HSE06 gives the monoclinic InGaBi2 (110) surface (space group C2/m, monoclinic) (d_slab = 12.8 Å) a work function of 4.05 eV.

rev-vdW-DF2 predicts that Sc5HfCu4 (space group P4/mmm) has a density of states within about 0.4 eV of the Fermi level of 0.967 states/eV per atom.

HSE06 gives the monoclinic Ca2PtAu (010) surface (space group P21/m, monoclinic) (d_slab = 4.4 Å) a density of states within about 0.2 eV of the Fermi level of 0.415 states/eV per atom.

r²SCAN+rVV10 gives rhombohedral NiPbF6 (space group R-3, rhombohedral) a largest spin moment on one atom of 1.743 μB.

SevenNet-0 (machine-learned potential) predicts that a neutral iridium-site vacancy (V_Ir) in tetragonal ZrTiFe2Ir2Al2 (space group P-4m2, tetragonal) (32-atom simulation cell, with respect to the elemental phases) has a formation energy of 2.04 eV.

PBEsol predicts that lithium incorporated on the calcium sublattice (Li_Ca) (6-fold site) in hexagonal Ca5Ir3O12 (space group P-62m, hexagonal) (on 1 of 10 sublattice sites) has a substitution energy of 3.70 eV.

HISS predicts that BiInO3 (space group Pnma) has a calculated widest gap near the Fermi level of 4.371 eV and a calculated gap between filled and empty levels of 4.371 eV.

r²SCAN0 predicts that Pb6SeS5 (space group P-62m) has a calculated band gap of 1.06 eV.

HSE06+D3(BJ) predicts that a neutral platinum-site vacancy (V_Pt) (site 2 of 2) in trigonal Zr2Pt3Se10 (space group P-3m1, trigonal) (45 atoms per supercell) has a density of states within about 0.4 eV of the Fermi level of 0.105 states/eV per atom.

HSE12s predicts that tetragonal FeAuZn (space group P4/nmm, tetragonal) has a net magnetic moment of 1.00 μB per atom.

r²SCAN gives neutral nitrogen in an interstitial position (N_i) in rhombohedral BaPtPd2Ga4 (space group R-3m, rhombohedral) (32 atoms per supercell) a largest shift of a host atom of 0.488 Å.

r²SCAN+D3(BJ) gives the rhombohedral PdZnF6 (11-20) surface (space group R-3, rhombohedral) (d_slab = 12.5 Å) an electron affinity of 7.78 eV.

PBEsol gives lutetium incorporated on the lanthanum sublattice (Lu_La) in rhombohedral LiLa2FeO6 (space group R-3, rhombohedral) (doped with 25% lutetium) (remark: not the ground state) a net spin moment of the cell of 6 μB and a largest spin moment on one atom of 2.231 μB.

r²SCAN gives the (010) surface of Pd5Ag (space group Cmmm) (11.7 Å film) a surface energy of 1.73 J/m².

AM05 predicts that the orthorhombic WRhPt3Ni (110) surface (space group Cmcm, orthorhombic) (d_slab = 8.1 Å) has a net magnetic moment of 0.10 μB per atom.

HSE06 predicts that Sc3Pd2Al3Ga (space group P-6) has a formation energy of -0.91 eV per atom.

PBEsol+DMFT gives hexagonal Zr2NiP2 (space group P63/mmc, hexagonal) a largest lasting moment of a d shell in the paramagnet of 0.031 μB, a largest instantaneous moment of a d shell of 0.959 μB and a mass enhancement of the quasiparticles of 1.024.

r²SCAN predicts that the monoclinic Ti2V3C4 (001) surface (space group C2/m, monoclinic) (d_slab = 19.0 Å) has a mean distance to the nearest neighbour of 2.014 Å, a distance between the film's outermost nuclei of 17.53 Å and a shortest distance between two atoms of 1.965 Å.

PBEsol gives infinite-layer SrCuO2 (space group P4/mmm, tetragonal) a density of states within about 0.4 eV of the Fermi level of 0.218 states/eV per atom, a shear modulus (Hill average) of 71.18 GPa, a Young's modulus (Hill average) of 179.0 GPa, an elastic constant C11 of 270.3 GPa, an elastic constant C12 of 126.7 GPa and an elastic constant C13 of 47.96 GPa.

TM gives tetragonal Ga4PAsSb2 (space group I-4, tetragonal) a calculated widest gap near the Fermi level of 0.775 eV and a calculated gap between filled and empty levels of 0.775 eV.

rVV10 gives a nanosheet of monoclinic SnPtS2Se2 (space group Cm, monoclinic) (N = 2 layers) a calculated band gap of 0.51 eV.

HSE06 gives a slab model of the (110) surface of Zr5In3 (~8 Å thick ({101} of the parent tetragonal lattice), outermost In replaced by Sn) a calculated band gap of 0.00 eV.

HISS gives Al substituting for Sn in Cu10Sn3 (space group P63/m) (1 in 6) (remark: doubtful) a density of states within about 0.4 eV of the Fermi level of 0.165 states/eV per atom.

PBEsol gives monoclinic Pt2Co4Ni3IrAl10 (space group Cm, monoclinic) a calculated band gap of 0.00 eV.

r²SCAN+SOC gives tantalum incorporated on the niobium sublattice (Ta_Nb) in A15 niobium-tin (on 1 of 24 sublattice sites) (remark: doubtful: it includes the strain energy of another functional's geometry) a substitution energy of 0.16 eV.

r²SCAN predicts that Co substituting for Zn in chalcopyrite ZnSnP2 (space group I-42d) (12.5% Co) has a lattice constant a of 5.639 Å, a lattice constant c of 11.28 Å, a mean distance from the doped site to its 4 nearest neighbours of 2.296 Å and a change in volume per atom of -0.694 %.

HSE06 gives monoclinic NbWPd2Si2 (space group P21/m, monoclinic) a density of states within about 0.4 eV of the Fermi level of 0.318 states/eV per atom.

MS-B86bl predicts that the orthorhombic TiPtSi2 (100) surface (space group Pmn21, orthorhombic) (d_slab = 10.0 Å) (remark: doubtful: it includes the strain energy of another functional's geometry) has a surface energy of 1.13 J/m².

MGGAC gives monoclinic Hf3TiW4As8 (space group Cm, monoclinic) a density of states within about 0.4 eV of the Fermi level of 0.359 states/eV per atom.

PBEsol predicts that tetragonal Au2AsPO8 (space group P-4, tetragonal) has a volume of 13.1 Å³ per atom.

r²SCAN gives Ni substituting for V in HfV2H4 (space group I41/a) (25% Ni) a lattice constant c of 7.833 Å, a mean distance from the doped site to its 4 nearest neighbours of 1.667 Å and a change in volume per atom of -2.286 %.

r²SCAN+SOC gives the tetragonal SrMg2PtGa (100) surface (space group I4mm, tetragonal) (d_slab = 6.6 Å) (remark: doubtful: it includes the strain energy of another functional's geometry) a surface energy of 0.94 J/m².